The (110) surface of ScInN2 (P4/mmm) (4.6 Å film) was studied in MACE-MPA-0 (machine-learned potential), where its surface energy γ equals 0.92 J m-2.
Within PBEsol, the (001) facet of orthorhombic MoGe2 (8.5 Å film) is found to have a surface energy γ of 2.43 J m-2.
The (11-20) surface of MgZn2Se3 (P3m1) (6.1 Å film) was studied in r2SCAN, where its surface energy γ equals 0.48 J m-2.
The (110) facet of VRuSi (F-43m) (8.0 Å film) was studied in PET-OMat-S (machine-learned potential), where its surface energy γ equals 1.77 J m-2.
Within vdW-DF-C09, the (111) facet of MnCo3 (Pm-3m) (5.9 Å film) (remark: doubtful) is found to have a surface energy γ of 3.34 J m-2.
Within SevenNet-0 (machine-learned potential), the (100) facet of MnP-type NiSi (Pnma) (15.3 Å film) is found to have a surface energy γ of 1.68 J m-2.
Within PBE, the (110) facet of AgSe (F-43m) (10.3 Å film) (remark: doubtful: it includes the strain energy of another functional's geometry) is found to have a surface energy γ of 0.25 J m-2.
The (001) facet of rock-salt NaF (11.6 Å film) was studied in revPBE+D3(BJ), where its surface energy γ equals 0.60 J m-2.
The (11-20) facet of PbSnTe2 (R-3m) (8.9 Å film) was studied in SevenNet-0 (machine-learned potential), where its surface energy γ equals 0.18 J m-2.
Within PBE, the (100) surface of AuBiTe4 (P2/m) (11.7 Å film) (remark: doubtful: it includes the strain energy of another functional's geometry) is found to have a surface energy γ of 0.18 J m-2.
Within PET-OMat-S (machine-learned potential), the (100) surface of CoCu (C2/m) (8.2 Å film) is found to have a surface energy γ of 1.76 J m-2.
The (110) facet of chalcopyrite AgGaS2 (6.1 Å film) was studied in PBE+D3 (remark: doubtful: it includes the strain energy of another functional's geometry), where its surface energy γ equals 0.70 J m-2.
The (11-20) facet of Ga2AlAs3 (P3m1) (4.1 Å film) was studied in PBE, where its surface energy γ equals 0.48 J m-2.
The (001) facet of GaBi (P4/nmm) (4.7 Å film) was studied in SCAN (remark: doubtful: it includes the strain energy of another functional's geometry), where its surface energy γ equals 0.23 J m-2.
Within PBEsol, the (11-20) facet of MgBi2TiO6 (R-3) (5.6 Å film) is found to have a surface energy γ of 0.48 J m-2.
Within MACE-MPA-0 (machine-learned potential), the (10-10) facet of 1T-PtTe2 (10.5 Å film) is found to have a surface energy γ of 0.49 J m-2.
Within PET-OMat-S (machine-learned potential), the (010) facet of Al6As4SbP (Cm) (18.4 Å film) is found to have a surface energy γ of 0.70 J m-2.
The (100) surface of MnAs (Pnma) (5.4 Å film) was studied in PBEsol, where its surface energy γ equals 2.06 J m-2.
The (110) facet of WMoSi4 (C2/m) (8.9 Å film) was studied in PBEsol, where its surface energy γ equals 2.47 J m-2.
The (010) facet of MnCoP (Pnma) (5.1 Å film) was studied in SevenNet-l3i5 (machine-learned potential), where its surface energy γ equals 1.88 J m-2.
Within SevenNet-l3i5 (machine-learned potential), the (11-20) facet of LiGaTe2 (R3m) (15.4 Å film) is found to have a surface energy γ of 0.12 J m-2.
Within SevenNet-l3i5 (machine-learned potential), the (110) facet of Mg4ZnO5 (I4/m) (18.9 Å film) is found to have a surface energy γ of 1.45 J m-2.
The (111) facet of CdH2 (Fm-3m) (11.7 Å film) was studied in r2SCAN (remark: doubtful: the cells may differ in a second way, such as a distortion that only some of them made, so their differences needn't come from the stated change), where its surface energy γ equals -0.28 J m-2.
Within PBE, the (11-20) surface of TaMoN2 (P3m1) (4.6 Å film) (remark: doubtful: it includes the strain energy of another functional's geometry) is found to have a surface energy γ of 1.27 J m-2.
Within PBE+D3(BJ), the (11-20) facet of rhombohedral Al4C3 (R-3m) (5.0 Å film) (remark: doubtful: it includes the strain energy of another functional's geometry) is found to have a surface energy γ of 2.41 J m-2.
The (100) facet of rutile GeO2 (6.7 Å film) was studied in revPBE (remark: doubtful: it includes the strain energy of another functional's geometry), where its surface energy γ equals 0.58 J m-2.
Within PBEsol, the (10-10) facet of Co2NiSi6 (P-3m1) (13.1 Å film) is found to have a surface energy γ of 2.14 J m-2.
Within PBEsol, the (100) facet of CsScF4 (I-4m2) (16.2 Å film) is found to have a surface energy γ of -0.07 J m-2.
The (010) facet of InGaSb2 (Cm) (8.7 Å film) was studied in PBEsol (remark: doubtful: it includes the strain energy of another functional's geometry), where its surface energy γ equals 0.48 J m-2.
The (010) surface of Ag2Ni3Sn2 (Cm) (6.0 Å film) was studied in PBEsol, where its surface energy γ equals 1.22 J m-2.
Within MACE-MPA-0 (machine-learned potential), the (11-20) surface of In5N2P3 (R3m) (7.8 Å film) is found to have a surface energy γ of 0.45 J m-2.
Within r2SCAN, the (010) surface of B2NAs (C2/m) (5.3 Å film) (remark: doubtful: it includes the strain energy of another functional's geometry) is found to have a surface energy γ of 0.73 J m-2.